Calculated properties

- NaCuIn2Te4 in I-4: r2SCAN+rVV10 shifted to the HSE06 gap theoretical onset above band gap 0.05 eV, onset of direct absorption at 10 per μm 2.14 eV, direct absorption at 589 nm 9.2 per μm, efficiency of an ideal solar cell 0.5 μm thick by direct absorption 31.6 %
- Ba(NH2)2 in I41/amd: r2SCAN meta-GGA distance to the next valence band 0.00 eV
- Mg2TiO4 in Pbam: r2SCAN meta-GGA electron density of states mass 8.8 m_e, effective density of conduction states at 300 K 6.5e+20 per cm³, distance to the next conduction band 0.00 eV, hole mass 1.1 m_e, hole density of states mass 1.2 m_e, effective density of valence states at 300 K 3.4e+19 per cm³
- TiMnP in P-62m: r2SCAN meta-GGA interband ε2 (3 eV) 14, interband ε2 (5 eV) 8.8
- Cs3TlAu6S5 in P31m: r2SCAN+rVV10 shear modulus 6.5 GPa, Young's modulus 17.3 GPa, Poisson ratio 0.32, density 6.88 g/cm³, hydrostatic bulk modulus 14.2 GPa, universal anisotropy index 3.6
- Y4Te3S in R-3m: r2SCAN+rVV10 states at the Fermi level 0.39 per eV per atom
- LaSc2Pd3 in P4/mmm: r2SCAN meta-GGA permittivity at 633 nm (ε1) -6.2, permittivity at 633 nm (ε2) 11
- Mg2CoGa3 in P63/mmc: r2SCAN meta-GGA magnetisation 0.050 T, spin polarisation at Fermi level -37 %
- CaGa3Al4 in P4/mmm: r2SCAN meta-GGA wavelength (dip in reflectance) 540 nm, reflectance (dip in reflectance) 60 %
- GaSeBr7 in Pc: r2SCAN+rVV10 electron effective mass 2.30 m_e
- rock salt EuS: r2SCAN+rVV10 magnetisation 1.64 T, spin polarisation at Fermi level 82 % [lab value: saturation magnetisation 1.488 T (low temperature, T to 0 K)]
- Ti5Al11 in P4mm: r2SCAN meta-GGA mean interband ε2 from 800 to 2500 nm 36
- LiPaIr in P4/nmm: r2SCAN meta-GGA colour CIELAB (L*) 72, colour CIELAB (a*) -3, colour CIELAB (b*) -1, colour CIELAB (C*) 3
- Zr4IrBi2 in I4/mcm: r2SCAN meta-GGA bulk modulus 89 GPa
- Al3BC3 in P63/mmc: r2SCAN meta-GGA mean Bader basin volume (Al) 4.3 Å³, mean Bader basin volume (B) 3.9 Å³, mean Bader basin volume (C) 20.9 Å³
- Y3MgN in R-3c: r2SCAN meta-GGA nearest neighbours (Y–N) 2.44 Å, nearest neighbours (Y–Mg) 3.30 Å